PBE+D3(BJ) gives the neutral Sn vacancy (VSn) in GeSi3C3Sn (Pmm2, No. 25) (simulation box of 32 atoms) an average DOS within approximately ±0.4 eV of the Fermi level of 0.152 states/eV per atom.
PBEsol predicts that the neutral Zr vacancy (VZr) in W2Zr (I41/amd, No. 141) (24-atom simulation cell, -2.4% equibiaxial strain parallel to (001)) has an average DOS within approximately ±0.4 eV of the Fermi level of 0.745 states/eV per atom.
PBEsol predicts that a substitutional In impurity at the Si site (InSi) in fluorite-type nickel disilicide (on 1 of 16 sublattice sites) has an average DOS within approximately ±0.4 eV of the Fermi level of 0.277 states/eV per atom.
r2SCAN predicts that a substitutional B impurity at the N site (B_N) in V3GeN (Cmcm, No. 63) (on 1 of 6 sublattice sites) has an average DOS within approximately ±0.4 eV of the Fermi level of 0.688 states/eV per atom.
PBE gives NbTiAl10 (P312) an average DOS within approximately ±0.4 eV of the Fermi level of 0.603 states/eV per atom.
r2SCAN predicts that the neutral Co vacancy (VCo) in fluorite-type cobalt disilicide (simulation box of 24 atoms) has an average DOS within approximately ±0.4 eV of the Fermi level of 0.319 states/eV per atom.
PBEsol gives Ti6CN5 (C2/m, No. 12) an average DOS within approximately ±0.4 eV of the Fermi level of 0.372 states/eV per atom, a Hill shear modulus of 206.5 GPa, an E_Hill of 502.2 GPa and a ν (Hill average) of 0.216.
PBEsol predicts that the neutral Sc vacancy (VSc) in HfScSi (P63/mmc, No. 194) (simulation box of 36 atoms) has an average DOS within approximately ±0.4 eV of the Fermi level of 0.843 states/eV per atom.
PBEsol predicts that a substitutional In impurity at the Al site (InAl) (next to 7 Al and 5 Ti) in titanium aluminide (TiAl) (Pmmm, No. 47) (on 1 of 12 sublattice sites) has an average DOS within approximately ±0.4 eV of the Fermi level of 0.966 states/eV per atom.
PBEsol predicts that NbCo2 (Fd-3m) has an average DOS within approximately ±0.4 eV of the Fermi level of 1.510 states/eV per atom.
LDA predicts that a substitutional Br impurity at the S site (BrS) in TiSSe (P-3m1, No. 164) (on 1 of 8 sublattice sites) (remark: doubtful) has an average DOS within approximately ±0.4 eV of the Fermi level of 0.463 states/eV per atom.
r2SCAN gives Sn2Co3Ag3 (R-3m, No. 166) an average DOS within approximately ±0.4 eV of the Fermi level of 0.586 states/eV per atom, a spin polarisation of the electronic states near the Fermi level of -47.52 % and a highest spin magnetic moment among all atomic sites of 1.902 μB.
PBEsol predicts that a substitutional Cu impurity at the Zn site (CuZn) in CsCl-type ZnY (on 1 of 16 sublattice sites) has an average DOS within approximately ±0.4 eV of the Fermi level of 0.909 states/eV per atom.
r2SCAN+rVV10 predicts that a substitutional P impurity at the S site (PS) (site 4 of 4) in ReMoS2Se2 (P1, No. 1) (on 1 of 8 sublattice sites) has an average DOS within approximately ±0.4 eV of the Fermi level of 0.317 states/eV per atom.
r2SCAN+rVV10 gives AlInNSb (P3m1, No. 156) an average DOS within approximately ±0.4 eV of the Fermi level of 0.198 states/eV per atom.
PBEsol gives W2MoHf3C3N3 (P31m, No. 157) an average DOS within approximately ±0.4 eV of the Fermi level of 0.364 states/eV per atom and a formation energy referenced to the P3m1 phases of HfMoCN and HfWCN of -1.333 meV atom⁻¹.
LDA gives a substitutional Ga impurity at the Si site (GaSi) (site 1 of 2) in PdPtSi2 (Pmn21, No. 31) (on 1 of 16 sublattice sites) an average DOS within approximately ±0.4 eV of the Fermi level of 0.250 states/eV per atom.
LDA predicts that a substitutional Al impurity at the Ge site (AlGe) in Pd2LaGe2 (Fmmm, No. 69) (25% Al-doped, at a (110) biaxial strain of +1.6% (ordered structure's axes)) has an average DOS within approximately ±0.4 eV of the Fermi level of 0.659 states/eV per atom.
r2SCAN+SOC predicts that As substituting for Ge (5-fold site) in LaIrGe3 (I4mm) (1 in 15) has an average DOS within approximately ±0.4 eV of the Fermi level of 0.291 states/eV per atom.
MS2 predicts that a substitutional Ga impurity at the Sn site (GaSn) (next to 2 Si and 2 Sn) in ordered Si0.5Sn0.5 (I-4m2, No. 119) (16.7% Ga doping) has an average DOS within approximately ±0.4 eV of the Fermi level of 0.173 states/eV per atom.
SCAN gives D022 titanium trialuminide an average DOS within approximately ±0.4 eV of the Fermi level of 0.424 states/eV per atom.
r2SCAN gives a neutral H vacancy in V2H (I41/amd) (24-atom cell) an average DOS within approximately ±0.4 eV of the Fermi level of 0.734 states/eV per atom.
PBE+D3(BJ) gives a neutral Se-on-Nb antisite in NbMoSe4 (P-6m2) (24-atom cell) an average DOS within approximately ±0.4 eV of the Fermi level of 0.248 states/eV per atom.
PBEsol gives the neutral Fe vacancy (VFe) in tetrataenite (FeNi) (simulation box of 32 atoms) an average DOS within approximately ±0.4 eV of the Fermi level of 0.911 states/eV per atom, a spin polarisation of the electronic states near the Fermi level of -26.63 %, a total magnetization of the cell of 48.44 μB and a highest spin magnetic moment among all atomic sites of 2.705 μB.
rSCAN gives the neutral B interstitial (B_i) in C15 Mo2Zr (Fd-3m, No. 227) (simulation box of 24 atoms) an average DOS within approximately ±0.4 eV of the Fermi level of 0.612 states/eV per atom.
PBE gives a substitutional Pt impurity at the Cu site (PtCu) in Al2CuNi (P4/mmm, No. 123) (25% Pt doping) an average DOS within approximately ±0.4 eV of the Fermi level of 0.278 states/eV per atom.
PBE gives a sheet of NbSTe an average DOS within approximately ±0.4 eV of the Fermi level of 0.620 states/eV per atom.
LDA predicts that VWCN (R3m) has an average DOS within approximately ±0.4 eV of the Fermi level of 0.500 states/eV per atom.
PBEsol predicts that a substitutional Pt impurity at the Ni site (PtNi) (next to 4 Ni and 8 Ru) in Ni4CoRu3 (P2/m, No. 10) (on 1 of 16 sublattice sites) has an average DOS within approximately ±0.4 eV of the Fermi level of 1.423 states/eV per atom, a spin polarisation of the electronic states near the Fermi level of -17.17 %, a total magnetization of the cell of 12.17 μB and a highest spin magnetic moment among all atomic sites of 1.765 μB.
PBEsol predicts that a substitutional As impurity at the N site (AsN) (next to 4 Hf and 2 Ti) in ordered Hf0.5Ti0.5N (P4/mmm, No. 123) (12.5% As doping) has an average DOS within approximately ±0.4 eV of the Fermi level of 0.399 states/eV per atom.
PBE predicts that neutral Zn on the Na site (ZnNa) (9-fold site) in Zn2Na2AsSb (P4mm, No. 99) (simulation box of 24 atoms) has an average DOS within approximately ±0.4 eV of the Fermi level of 0.167 states/eV per atom.
PBEsol predicts that a substitutional Au impurity at the Ru site (AuRu) in NiCoRu (P3m1, No. 156) (25% Au doping) has an average DOS within approximately ±0.4 eV of the Fermi level of 1.404 states/eV per atom, a spin polarisation of the electronic states near the Fermi level of -34.12 %, a total magnetization of the cell of 9.886 μB and a highest spin magnetic moment among all atomic sites of 1.751 μB.